DFT results

[r²SCAN] CdMnSe2 in Cm, neutral Mn-on-Cd antisite defect, 32-atom simulation cell: calculated widest gap near the Fermi level = 1.386 eV, calculated gap between filled and empty levels = 1.386 eV
[PBEsol] MgCdZnO3(010) in Cm, film thickness 10.0 Å: electron affinity = 4.45 eV
[PBE] Mg2InGa3O8 in R-3m: mean electron mass = 0.27 m_e
[LDA] Ti2VCN2(11-20) in P3m1, film thickness 5.9 Å: density of states within about 0.2 eV of the Fermi level = 0.561 states/eV per atom
[MACE-MPA-0 (machine-learned potential)] NbCrN in P4/nmm, Ti substituting for Cr, 1 in 8: substitution energy = -0.56 eV
[LAK] WMoS3Se in P3m1, neutral interstitial O atom, 24-atom simulation cell, with respect to the elemental phases (remark: doubtful: it includes the strain energy of another functional's geometry): defect formation energy = 2.01 eV
[PBE] matlockite-type BaFCl in P4/nmm, (100) surface, 11.1 Å film: electron affinity = 1.19 eV
[LDA] InAlO3 in C2/m, (100) surface, 12.8 Å film: electron affinity = 4.76 eV